Computed values

Crystal & Space group & System & Theory & Remark & Result \\
\hline
hydroxylated α-Al2O3(0001), with 15.3 bridging OH per nm² & - & reaction Ru(dmbd)(CO)3 → Ru(dmbd)(CO)2* + CO (neutral ligand's displacement; dmbd = 2,3-dimethylbutadiene), 1.37 nm² cell & r2SCAN+rVV10 & - & length of the new Ru-O bond in the product 2.34 Å \\
wurtzite gallium nitride & - & Zr incorporated on the Ga sublattice, charge +1, atom: N with 3 Ga at 1.97 Å and 1 Zr at 2.06 Å, 2.1 Å from the defect & r²SCAN & - & Bader charge of N (ground state) -1.65 e; change in the Bader charge of N (from the perfect crystal) -0.04 e \\
gas-phase formation of BCl₂NHN(CH₃)₂ and HCl from BCl₃ and (CH₃)₂NNH₂ by protonolysis & - & - & PW6B95-D3(BJ)//ωB97X-D3(BJ) & - & reaction enthalpy at 298 K -56.2 kJ/mol \\
α-cristobalite SiO2(101) with 2.4 OSiMe3 and 2.4 OH per nm² & - & surface O atom (bonded to H and Si, and to Al of the adsorbate; 3.3 Å below the adsorbate-free surface's top heavy atom) beside intact adsorbed AlCl3, coverage 0.61 per nm² & r2SCAN on r2SCAN+rVV10 geometries & one of several forms of this termination & Bader charge of O (ground state) -1.54 e; Bader charge of O (with the core hole, counting its charge) -1.07 e \\
amorphous In-Zn oxide (In:Zn = 5:1) & - & metal with a share of the trapped electrons at an O vacancy (charge 0) & HSE06 ΔSCF on r2SCAN geometries & not checked against measurements; a learned potential made the glass; most sites may ionize in a larger cell; some sites aren't minima in HSE06; some sites include a lasting rearrangement of the glass & core-level In 3d binding-energy shift (relative to its element's mean in the defect-free film, mean over the 4 sites where it's bonded to 5 O) -0.51 eV \\
N-decorated O vacancy near the interface of amorphous Al$_{2}$O$_{3}$ on amorphous InGaZn$_{4}$O$_{7}$ & - & d$_{int}$ = 0.7 Å (in a-Al$_{2}$O$_{3}$, from interface #1) & HSE06 & one site in one model; includes a wider rearrangement of the stack; not checked against measurements & binding energy (positive if bound) relative to a free N atom (charge +1 before and after) 3.58 eV; binding energy (positive if bound) relative to a free N atom (charge 0 before and after) 5.62 eV \\
Mo(110) (clean surface) & - & Mo(CO)6 adsorbed on a full inhibitor layer of butylphosphonic acid (bound by BuPO3H2 → PC4H10O3* + ½ H2; 5.9 per nm²), 1.54 nm² supercell, gas pressure 10 Pa & transition-state theory on optB88-vdW//r2SCAN+rVV10 & not checked against measurements; its electronic state is in doubt; with estimated vibrations & log10 of the equilibrium fractional coverage by the intact molecule, ignoring reactions (250 °C) -8.9 \\
SiBr$_{3}$CH$_{3}$* → SiBr$_{2}$CH$_{3}$* + Br* on the Si-terminated tetragonal MoSi$_{2}$(112) surface & - & - & rev-vdW-DF2 & not checked against measurements & reaction energy (each species adsorbed separately) -1.41 eV \\
InGaZnO$_{4}$ (amorphous, low density, 5.53 g/cm³) & - & In atom (bonded to 5 O at 2.09 to 2.20 Å), defect-free, melt-quenched sample 7 & r2SCAN with semicore states & such values missed their lab check, which had only other elements; a learned potential made the glass & quadrupole coupling C_Q of ¹¹⁵In 324 MHz \\
tungsten & Im$\bar{3}$m, cubic & constant hydrostatic P = 8 GPa, tension ∥ [111], other σ$_{ij}$ relaxed, σ and ε referenced to the state under P alone & PBEsol & not checked against measurements & ideal tensile strength (first peak of the true stress) 45.5 GPa; engineering tensile strain at the peak stress 25 % \\
the reaction SiF4* → SiF3* + F* on Si-terminated tetragonal WSi2(112) & - & - & optB88-vdW//rev-vdW-DF2 & the same calculation in rev-vdW-DF2 missed its lab check; DFT didn't follow the whole path & activation barrier from the adsorbed reactant 0.90 eV; energy of the transition state relative to the gas-phase reactant 0.61 eV \\
transition state for gas-phase ligand exchange between IrF$_{6}$ and BH$_{3}$ to give IrHF$_{5}$ and BH$_{2}$F & - & quartet path, step 2 of 2 & ωB97X-D3(BJ) & - & B-F distance (bond that the reaction forms) 1.48 Å; B-F Mayer bond order (bond that the reaction forms) 0.71 \\
gaseous tricarbonyl(1,3-cyclohexadiene)ruthenium (Ru(chd)(CO)3) & - & Ru atom (bonded to 7 C), gas phase, single molecule & r2SCAN on r2SCAN+rVV10 geometries & - & Bader charge of Ru (ground state) 0.72 e; Bader charge of Ru (with the core hole, counting its charge) 0.35 e \\
diamond (carbon) & - & substitutional Ba, charge-neutral & r2SCAN + T-matrix and Boltzmann transport & this method missed its lab check & threshold defect concentration (lowering the lattice thermal conductivity at 300 K by 10%) 8.5e+17 cm⁻³; threshold defect concentration (lowering the lattice thermal conductivity at 300 K by 50%) 1.2e+19 cm⁻³ \\
Pd2Si & P-62m & free-standing 1.12 nm thick (10-10) film, 14 atomic layers, both faces Pd-terminated and cut 0.34 Å above the next Si layer, 300 K, current along [0001] & PBEsol on rescaled r2SCAN geometries & not checked against measurements & ballistic conductance per width 5.02 G₀/nm; ballistic conductance per cross-sectional area 0.349 ×10¹⁵ S/m²; ratio to the bulk's ballistic conductance per area 0.730; ratio to the bulk's conductivity (at the same constant relaxation time) 0.530 \\
tetragonal (P42/nmc) Hf0.5Zr0.5O2 with Se on 3.12% of the anion sites & - & stress-free, one quasi-random Hf16Zr16O62Se2 cell & PBEsol & not checked against measurements; the tetragonal cell is distorted, and is tetragonal only on average & shortest edge of the pseudocubic cell 5.113 Å; middle edge of the pseudocubic cell 5.136 Å; longest edge of the pseudocubic cell 5.263 Å \\
amorphous phase of In-Ga-Zn-O with 2:2:1 cation stoichiometry & - & Ga atom (bonded to 5 O; to 4 O without the defect; 2.37 Å from the defect) at interstitial H (charge +1; as a hydroxyl; nearest metals Ga at 2.4 Å, In at 2.6 Å, In at 2.7 Å, In at 3.0 Å and Ga at 3.3 Å) & HSE06 on r2SCAN geometries & such values missed their lab check; a learned potential made the glass; includes a lasting rearrangement of the glass & quadrupole coupling C_Q of ⁷¹Ga -16.2 MHz \\
IrAl & Pm$\bar{3}$m, cubic & V_Al–F complex, 8 Ir and 6 Al around the fluorine atom & RPBE on rescaled r2SCAN geometries & not checked against measurements; the real crystal is probably full of vacancies, unlike this ideal one & binding energy of interstitial F to the vacancy (positive if they attract, without zero-point energy) 1.83 eV; binding energy of interstitial F to the vacancy (positive if they attract, with zero-point energy from r2SCAN) 1.87 eV \\
SiFN(CH$_{3}$)$_{2}$* → N(CH$_{3}$)$_{2}$* + SiF* on Co/Si-terminated CoSi(100) & - & - & rev-vdW-DF2 & not checked against measurements & reaction energy (each species adsorbed separately) 0.34 eV \\
Si0.5Ge0.5(100)-(2×1), with one H on each dimer atom & - & reaction Ge-H* + SiMe3(NMe2) → Ge-SiMe3* + HNMe2 (SiMe3(NMe2) = (dimethylamino)trimethylsilane), 1.22 nm² cell & r2SCAN+rVV10 & one random arrangement of the alloy & length of the new Si-Ge bond in the product 2.40 Å \\
amorphous phase of In-Ga-Zn-O with 1:2:1 cation stoichiometry & - & O atom (bonded to 1 In, 1 Ga and 1 Zn; 2.85 Å from the defect) at interstitial H (charge +1; as a hydroxyl; nearest metals Zn at 2.3 Å, Ga at 2.5 Å, In at 2.7 Å, Zn at 2.8 Å and Ga at 3.0 Å) & HSE06 on r2SCAN geometries & such values missed their lab check; a learned potential made the glass; includes a lasting rearrangement of the glass & quadrupole coupling C_Q of ¹⁷O 5.75 MHz \\
reaction in which HF, acting with the H$_{3}$O⁺ cation, splits the Y–O bond of Y(OH)$_{2}$(H$_{2}$O)–OSi(OH)$_{3}$ (a cluster model of yttrium silicate) in water & - & 3 additional explicit water molecules, 1 M preassociated etchant, incoming ligand binds to the metal first & LC-ωPBE-D3(BJ)/SMD//B3LYP-D4 & this method missed its lab check; the metal has fewer neighbors than in many solids, so may react far more easily than its film; the metal may hold too few waters; ωB97M-V's barriers on metals are below measured ones; forms with a further bridge, which can be much lower, were left out & Gibbs energy barrier at 25 °C (largest rise from the reactants or any minimum reached first) 42.5 kJ/mol; log10 of the Eyring rate per bond in s⁻¹ (25 °C, 1 mol/L of preassociated etchant) 5.3 \\
gas-phase reaction MoF6 + SiH4 → MoHF5 + SiH3F & - & - & transition-state theory on ωB97M-V//PBE0-D3(BJ) & not checked against measurements & log10 of the rate per molecule in s⁻¹ under 100 Pa of the co-reactant (200 °C) -7.3; log10 of the rate per molecule in s⁻¹ under 100 Pa of the co-reactant (300 °C) -5.5; log10 of the rate per molecule in s⁻¹ under 100 Pa of the co-reactant (400 °C) -4.2 \\
one extra K atom in amorphous SiC:H containing 42% H & - & charge state +1, ground-state site in each structural model, averaged over models & r²SCAN & the glass is a bond-switching model & net spin moment 0 μB \\